Computed values

[DFT-r2SCAN] trigonal PtAuSn2 (space group P-3m1): CIELAB lightness L* = 87, a* value = -2, yellowness (b*) = 5, chroma in the CIE L*a*b* colour space = 5
[DFT-r2SCAN] tetragonal Fe2Al3 (space group I4/mmm): CIELAB lightness L* = 72, a* value = -2, yellowness (b*) = 4, chroma in the CIE L*a*b* colour space = 4
[DFT-r2SCAN] HfCrGe (space group I4/mmm): CIELAB lightness L* = 75, a* value = 5, yellowness (b*) = 4, chroma in the CIE L*a*b* colour space = 6
[DFT-r2SCAN] monoclinic Mg3PdBi (space group P21/m): CIELAB lightness L* = 80, a* value = -2, yellowness (b*) = 3, chroma in the CIE L*a*b* colour space = 3
[DFT-r2SCAN] hexagonal Ti3NiIr2Al3 (space group P-62m): CIELAB lightness L* = 78, a* value = 4, yellowness (b*) = -1, chroma in the CIE L*a*b* colour space = 4
[DFT-r2SCAN] orthorhombic Ca3Ni4Si4 (space group Immm): CIELAB lightness L* = 79, a* value = 2, yellowness (b*) = 5, chroma in the CIE L*a*b* colour space = 5
[DFT-r2SCAN] cubic ordered Ba0.25Sr0.75Au (space group Im-3m): CIELAB lightness L* = 72, a* value = -5, yellowness (b*) = 38, chroma in the CIE L*a*b* colour space = 38
[DFT-r2SCAN] tetragonal CaIrPtGa2 (space group P4/nmm): CIELAB lightness L* = 82, a* value = 0.00, yellowness (b*) = 7, chroma in the CIE L*a*b* colour space = 7